According to LDA, wurtzite GaN doped with 16.7% Sb on the cation sites (stress-free, one quasi-random Ga40Sb8N48 cell, single domain) (remark: the same calculation in r2SCAN+rVV10 missed its lab check; the gap is narrow, which makes responses unsure) has a piezoelectric charge constant d33 of 0.8 pm/V, a piezoelectric charge constant d31 of -0.5 pm/V, a piezoelectric charge constant d15 of -3.8 pm/V and a piezoelectric strain coefficient d33,f of a laterally clamped film, along c of 0.52 pm/V.
At the PBEsol level, wurtzite Ga$_{0.75}$Sc$_{0.25}$N doped with 4.17% Y on the cation sites (stress-free, one quasi-random Ga34Sc12Y2N48 cell, single domain) (remark: the same calculation in r2SCAN+rVV10 missed its lab check) shows a piezoelectric charge constant d33 of 12.0 pm/V, a piezoelectric charge constant d31 of -4.7 pm/V, a piezoelectric charge constant d15 of -3.9 pm/V and a piezoelectric strain coefficient d33,f of a laterally clamped film, along c of 7.29 pm/V.
According to HSE06, polar orthorhombic (Pca21) ZrO2 with Se on 1.56% of the anion sites (stress-free, Zr32O63Se cell, single domain, axis 1 the long one and 3 along the polarization as counted from fluorite) (remark: not checked against measurements) has a piezoelectric charge constant d33 of -2.0 pm/V, a piezoelectric charge constant d31 of -4.6 pm/V, a piezoelectric charge constant d32 of -2.8 pm/V, a piezoelectric charge constant d15 of -4.5 pm/V, a piezoelectric charge constant d24 of 8.0 pm/V and a piezoelectric strain coefficient d33,f of a laterally clamped film, along c of -4.03 pm/V.
According to HSE06, o-HfO$_2$ (Pca2₁, polar) with 6.25% of O sites vacant and uncompensated (stress-free, Hf32O60 cell, single domain, axis 1 the long one and 3 along the polarization as counted from fluorite) (remark: not checked against measurements) has a piezoelectric charge constant d33 of -3.6 pm/V, a piezoelectric charge constant d31 of -2.6 pm/V, a piezoelectric charge constant d32 of -1.4 pm/V, a piezoelectric charge constant d15 of -2.1 pm/V, a piezoelectric charge constant d24 of 6.2 pm/V and a piezoelectric strain coefficient d33,f of a laterally clamped film, along c of -4.80 pm/V.
According to HSE06, wurtzite AlN doped with 8.33% Cr on the cation sites (stress-free, one quasi-random Al44Cr4N48 cell, single domain) (remark: the same calculation in r2SCAN+rVV10 missed its lab check) has a piezoelectric charge constant d33 of 7.7 pm/V, a piezoelectric charge constant d31 of -2.9 pm/V, a piezoelectric charge constant d15 of -1.9 pm/V and a piezoelectric strain coefficient d33,f of a laterally clamped film, along c of 5.52 pm/V.
At the r2SCAN level, ZrO$_2$:(Ca,Ta) in the polar Pca2₁ phase, on 3.12% and 6.25% of cation sites respectively (stress-free, one quasi-random Zr29Ta2CaO64 cell, single domain, axis 1 the long one and 3 along the polarization as counted from fluorite) (remark: not checked against measurements) shows a piezoelectric charge constant d33 of -1.8 pm/V, a piezoelectric charge constant d31 of -4.5 pm/V, a piezoelectric charge constant d32 of -2.8 pm/V, a piezoelectric charge constant d15 of -3.7 pm/V, a piezoelectric charge constant d24 of 9.1 pm/V and a piezoelectric strain coefficient d33,f of a laterally clamped film, along c of -3.91 pm/V.
At the r2SCAN+rVV10 level, wz-GaN:Zn,W with 6.25% Zn and 2.08% W as percentages of all cation sites (stress-free, one quasi-random Ga44Zn3WN48 cell, single domain) (remark: this method missed its lab check) shows a piezoelectric charge constant d33 of 2.9 pm/V, a piezoelectric charge constant d31 of -1.5 pm/V, a piezoelectric charge constant d15 of -3.2 pm/V and a piezoelectric strain coefficient d33,f of a laterally clamped film, along c of 2.08 pm/V.
According to LDA, polar orthorhombic (Pca21) ZrO2 with Y on 12.5% of the cation sites and compensating vacancies on 3.12% of the O sites, with the dopants clustered on neighbouring sites (stress-free, Zr28Y4O62 cell, single domain, axis 1 the long one and 3 along the polarization as counted from fluorite) (remark: not checked against measurements; the polar phase is strongly distorted) has a piezoelectric charge constant d33 of -0.4 pm/V, a piezoelectric charge constant d31 of 2.8 pm/V, a piezoelectric charge constant d32 of -2.5 pm/V, a piezoelectric charge constant d15 of 4.3 pm/V, a piezoelectric charge constant d24 of 14.1 pm/V and a piezoelectric strain coefficient d33,f of a laterally clamped film, along c of -0.50 pm/V.
According to LDA, wurtzite AlN with Ti on 4.17% of the cation sites and C on 4.17% of the anion sites (stress-free, one quasi-random Al46Ti2C2N46 cell, single domain) (remark: the same calculation in r2SCAN+rVV10 missed its lab check) has a piezoelectric charge constant d33 of 6.7 pm/V, a piezoelectric charge constant d31 of -2.7 pm/V, a piezoelectric charge constant d15 of -2.8 pm/V and a piezoelectric strain coefficient d33,f of a laterally clamped film, along c of 4.91 pm/V.
At the r2SCAN+rVV10 level, vacancy-compensated Dy-doped Pca2₁ Hf$_{0.5}$Zr$_{0.5}$O$_2$, Dy on 6.25% of cation sites and vacancies on 1.56% of O sites (stress-free, one quasi-random Hf15Zr15Dy2O63 cell, single domain, axis 1 the long one and 3 along the polarization as counted from fluorite) (remark: not checked against measurements) shows a piezoelectric charge constant d33 of -2.5 pm/V, a piezoelectric charge constant d31 of -1.6 pm/V, a piezoelectric charge constant d32 of -2.7 pm/V, a piezoelectric charge constant d15 of -2.3 pm/V, a piezoelectric charge constant d24 of 7.5 pm/V and a piezoelectric strain coefficient d33,f of a laterally clamped film, along c of -3.93 pm/V.
According to r2SCAN+rVV10, wurtzite Al$_{0.75}$Sc$_{0.25}$N doped with 12.5% Y on the cation sites (stress-free, one quasi-random Al30Sc12Y6N48 cell, single domain) (remark: this method missed its lab check) has a piezoelectric charge constant d33 of 23.8 pm/V, a piezoelectric charge constant d31 of -9.0 pm/V, a piezoelectric charge constant d15 of -3.0 pm/V and a piezoelectric strain coefficient d33,f of a laterally clamped film, along c of 12.56 pm/V.
At the LDA level, wurtzite AlN with Ca on 18.8% of the cation sites and compensating vacancies on 6.25% of the N sites (stress-free, one quasi-random Al39Ca9N45 cell, single domain) (remark: the same calculation in r2SCAN+rVV10 missed its lab check) shows a piezoelectric charge constant d33 of 9.6 pm/V, a piezoelectric charge constant d31 of -3.6 pm/V, a piezoelectric charge constant d15 of -3.7 pm/V and a piezoelectric strain coefficient d33,f of a laterally clamped film, along c of 6.14 pm/V.
According to r2SCAN+rVV10, ZrO$_2$:(Ca,W) in the polar Pca2₁ phase, on 6.25% and 6.25% of cation sites respectively (stress-free, one quasi-random Zr28Ca2W2O64 cell, single domain, axis 1 the long one and 3 along the polarization as counted from fluorite) (remark: not checked against measurements) has a piezoelectric charge constant d33 of -3.1 pm/V, a piezoelectric charge constant d31 of -4.2 pm/V, a piezoelectric charge constant d32 of -2.9 pm/V, a piezoelectric charge constant d15 of -3.4 pm/V, a piezoelectric charge constant d24 of 9.4 pm/V and a piezoelectric strain coefficient d33,f of a laterally clamped film, along c of -5.23 pm/V.
According to r2SCAN, wurtzite Al$_{0.75}$Sc$_{0.25}$N with Si on 4.17% of the cation sites and C on 4.17% of the anion sites (stress-free, one quasi-random Al34Sc12Si2C2N46 cell, single domain) (remark: the same calculation in r2SCAN+rVV10 missed its lab check) has a piezoelectric charge constant d33 of 15.2 pm/V, a piezoelectric charge constant d31 of -5.5 pm/V, a piezoelectric charge constant d15 of -2.2 pm/V and a piezoelectric strain coefficient d33,f of a laterally clamped film, along c of 9.52 pm/V.
At the HSE06 level, polar orthorhombic (space group No. 29) ZrO$_2$ co-substituted with Gd (12.5% of cation sites) and Ge (6.25% of cation sites) plus compensating O-site vacancies (3.12% of O sites) (stress-free, one quasi-random Zr26Gd4Ge2O62 cell, single domain, axis 1 the long one and 3 along the polarization as counted from fluorite) (remark: not checked against measurements; the polar phase is strongly distorted; functionals disagree widely) shows a piezoelectric charge constant d33 of -1.8 pm/V and a piezoelectric strain coefficient d33,f of a laterally clamped film, along c of -1.78 pm/V.
According to r2SCAN+rVV10, HfO$_2$:(La,Ta) in the polar Pca2₁ phase, on 3.12% and 3.12% of cation sites respectively (stress-free, one quasi-random Hf30LaTaO64 cell, single domain, axis 1 the long one and 3 along the polarization as counted from fluorite) (remark: not checked against measurements) has a piezoelectric charge constant d33 of -2.4 pm/V, a piezoelectric charge constant d31 of -3.2 pm/V, a piezoelectric charge constant d32 of -1.6 pm/V, a piezoelectric charge constant d15 of -2.6 pm/V, a piezoelectric charge constant d24 of 7.0 pm/V and a piezoelectric strain coefficient d33,f of a laterally clamped film, along c of -3.89 pm/V.
At the r2SCAN level, wurtzite-type Zn$_{0.67}$Mg$_{0.33}$O containing La at 12.5% of cation sites and charge-balancing cation vacancies at 6.25% of cation sites (stress-free, one quasi-random Zn23Mg16La6O48 cell, single domain) (remark: the same calculation in r2SCAN+rVV10 missed its lab check) shows a piezoelectric charge constant d33 of 14.1 pm/V, a piezoelectric charge constant d31 of -5.4 pm/V, a piezoelectric charge constant d15 of -9.3 pm/V and a piezoelectric strain coefficient d33,f of a laterally clamped film, along c of 8.76 pm/V.
At the r2SCAN+rVV10 level, wurtzite Zn0.67Mg0.33O with Sc on 4.17% of the cation sites and compensating vacancies on 2.08% of the cation sites (stress-free, one quasi-random Zn29Mg16Sc2O48 cell, single domain) (remark: this method missed its lab check; functionals disagree widely) shows a piezoelectric charge constant d33 of 25.5 pm/V and a piezoelectric strain coefficient d33,f of a laterally clamped film, along c of 12.15 pm/V.
At the PBEsol level, wurtzite GaN with Ca on 6.25% of the cation sites and compensating vacancies on 2.08% of the N sites (stress-free, one quasi-random Ga45Ca3N47 cell, single domain) (remark: the same calculation in r2SCAN+rVV10 missed its lab check) shows a piezoelectric charge constant d33 of 4.4 pm/V, a piezoelectric charge constant d31 of -2.0 pm/V, a piezoelectric charge constant d15 of -3.8 pm/V and a piezoelectric strain coefficient d33,f of a laterally clamped film, along c of 3.28 pm/V.
At the LDA level, wz-GaN:Be,Ti with 12.5% Be and 12.5% Ti as percentages of all cation sites (stress-free, one quasi-random Ga36Be6Ti6N48 cell, single domain) (remark: the same calculation in r2SCAN+rVV10 missed its lab check) shows a piezoelectric charge constant d33 of 5.1 pm/V, a piezoelectric charge constant d31 of -2.2 pm/V, a piezoelectric charge constant d15 of -2.5 pm/V and a piezoelectric strain coefficient d33,f of a laterally clamped film, along c of 3.62 pm/V.
According to r2SCAN, polar orthorhombic (space group No. 29) Hf$_{0.5}$Zr$_{0.5}$O$_2$ co-substituted with Y (3.12% of cation sites) and Ga (3.12% of cation sites) plus compensating O-site vacancies (1.56% of O sites) (stress-free, one quasi-random Hf15Zr15YGaO63 cell, single domain, axis 1 the long one and 3 along the polarization as counted from fluorite) (remark: not checked against measurements) has a piezoelectric charge constant d33 of -1.3 pm/V, a piezoelectric charge constant d31 of -3.5 pm/V, a piezoelectric charge constant d32 of -2.1 pm/V, a piezoelectric charge constant d15 of -3.0 pm/V, a piezoelectric charge constant d24 of 9.3 pm/V and a piezoelectric strain coefficient d33,f of a laterally clamped film, along c of -2.91 pm/V.
At the LDA level, wz-GaN:Zn,Zr with 12.5% Zn and 12.5% Zr as percentages of all cation sites (stress-free, one quasi-random Ga36Zn6Zr6N48 cell, single domain) (remark: the same calculation in r2SCAN+rVV10 missed its lab check) shows a piezoelectric charge constant d33 of 10.4 pm/V, a piezoelectric charge constant d31 of -4.2 pm/V, a piezoelectric charge constant d15 of -3.8 pm/V and a piezoelectric strain coefficient d33,f of a laterally clamped film, along c of 6.74 pm/V.
At the PBEsol level, polar orthorhombic (Pca21) ZrO2 with Lu on 12.5% of the cation sites and Ta on 12.5% of the cation sites (stress-free, one quasi-random Zr24Lu4Ta4O64 cell, single domain, axis 1 the long one and 3 along the polarization as counted from fluorite) (remark: not checked against measurements) shows a piezoelectric charge constant d33 of -2.5 pm/V, a piezoelectric charge constant d31 of -3.4 pm/V, a piezoelectric charge constant d32 of -2.5 pm/V, a piezoelectric charge constant d15 of -3.5 pm/V, a piezoelectric charge constant d24 of 9.8 pm/V and a piezoelectric strain coefficient d33,f of a laterally clamped film, along c of -4.38 pm/V.
At the PBEsol level, ZrO$_2$:(Y,Nb) in the polar Pca2₁ phase, on 3.12% and 3.12% of cation sites respectively (stress-free, one quasi-random Zr30YNbO64 cell, single domain, axis 1 the long one and 3 along the polarization as counted from fluorite) (remark: not checked against measurements) shows a piezoelectric charge constant d33 of -2.5 pm/V, a piezoelectric charge constant d31 of -2.8 pm/V, a piezoelectric charge constant d32 of -3.0 pm/V, a piezoelectric charge constant d15 of -3.3 pm/V, a piezoelectric charge constant d24 of 10.0 pm/V and a piezoelectric strain coefficient d33,f of a laterally clamped film, along c of -4.44 pm/V.
At the r2SCAN level, wurtzite-type AlN containing Ge at 6.25% of cation sites and charge-balancing cation vacancies at 2.08% of cation sites (stress-free, one quasi-random Al44Ge3N48 cell, single domain) (remark: the same calculation in r2SCAN+rVV10 missed its lab check) shows a piezoelectric charge constant d33 of 5.4 pm/V, a piezoelectric charge constant d31 of -2.3 pm/V, a piezoelectric charge constant d15 of -2.5 pm/V and a piezoelectric strain coefficient d33,f of a laterally clamped film, along c of 4.13 pm/V.
At the r2SCAN+rVV10 level, wz-GaN:Mg,Mo with 12.5% Mg and 4.17% Mo as percentages of all cation sites (stress-free, one quasi-random Ga40Mg6Mo2N48 cell, single domain) (remark: this method missed its lab check) shows a piezoelectric charge constant d33 of 4.1 pm/V, a piezoelectric charge constant d31 of -1.8 pm/V, a piezoelectric charge constant d15 of -3.1 pm/V and a piezoelectric strain coefficient d33,f of a laterally clamped film, along c of 3.03 pm/V.
At the HSE06 level, wz-GaN:Ca,Nb with 4.17% Ca and 2.08% Nb as percentages of all cation sites (stress-free, one quasi-random Ga45Ca2NbN48 cell, single domain) (remark: the same calculation in r2SCAN+rVV10 missed its lab check) shows a piezoelectric charge constant d33 of 3.3 pm/V, a piezoelectric charge constant d31 of -1.6 pm/V, a piezoelectric charge constant d15 of -3.1 pm/V and a piezoelectric strain coefficient d33,f of a laterally clamped film, along c of 2.36 pm/V.
According to HSE06, wurtzite GaN doped with 33.3% Yb on the cation sites (stress-free, one quasi-random Ga32Yb16N48 cell, single domain) (remark: the same calculation in r2SCAN+rVV10 missed its lab check) has a piezoelectric charge constant d33 of 14.5 pm/V, a piezoelectric charge constant d31 of -5.9 pm/V, a piezoelectric charge constant d15 of -4.0 pm/V and a piezoelectric strain coefficient d33,f of a laterally clamped film, along c of 8.14 pm/V.
At the r2SCAN+rVV10 level, wurtzite GaN with Sr on 12.5% of the cation sites and Hf on 12.5% of the cation sites (stress-free, one quasi-random Ga36Sr6Hf6N48 cell, single domain) (remark: this method missed its lab check) shows a piezoelectric charge constant d33 of 6.0 pm/V, a piezoelectric charge constant d31 of -2.9 pm/V, a piezoelectric charge constant d15 of -4.6 pm/V and a piezoelectric strain coefficient d33,f of a laterally clamped film, along c of 3.65 pm/V.
At the HSE06 level, wz-GaN:Li,Zr with 4.17% Li and 8.33% Zr as percentages of all cation sites (stress-free, one quasi-random Ga42Zr4Li2N48 cell, single domain) (remark: the same calculation in r2SCAN+rVV10 missed its lab check) shows a piezoelectric charge constant d33 of 4.5 pm/V, a piezoelectric charge constant d31 of -2.0 pm/V, a piezoelectric charge constant d15 of -3.2 pm/V and a piezoelectric strain coefficient d33,f of a laterally clamped film, along c of 3.22 pm/V.
According to r2SCAN, wurtzite-type AlN containing Zr at 6.25% of cation sites and charge-balancing cation vacancies at 2.08% of cation sites (stress-free, one quasi-random Al44Zr3N48 cell, single domain) (remark: the same calculation in r2SCAN+rVV10 missed its lab check) has a piezoelectric charge constant d33 of 8.5 pm/V, a piezoelectric charge constant d31 of -3.0 pm/V, a piezoelectric charge constant d15 of -2.4 pm/V and a piezoelectric strain coefficient d33,f of a laterally clamped film, along c of 6.47 pm/V.
According to LDA, wz-Al$_{0.75}$Sc$_{0.25}$N:Zn,Hf with 8.33% Zn and 8.33% Hf as percentages of all cation sites (stress-free, one quasi-random Al28Sc12Hf4Zn4N48 cell, single domain) (remark: the same calculation in r2SCAN+rVV10 missed its lab check) has a piezoelectric charge constant d33 of 34.8 pm/V, a piezoelectric charge constant d31 of -12.5 pm/V, a piezoelectric charge constant d15 of -3.1 pm/V and a piezoelectric strain coefficient d33,f of a laterally clamped film, along c of 15.80 pm/V.